DFT results

Formula; Space group; Theory; Energy above hull [meV/atom]; Cohesive energy [eV/atom]; Density [g/cm³]; Formation energy with spin-orbit coupling [eV/atom]
thallium scandium indium oxide Tl₂ScInO₆; R3, rhombohedral; DFT (r2SCAN); 35; 4.55; 8.38; -1.765